## In5SnSb3Te (P1)
TPSS results
calculated band gap E_g: 0.0 eV

## trigonal RhAgRb2Cl6 (10-10) surface (#164), d_slab = 12.0 Å
HISS results
calculated band gap E_g: 3.7 eV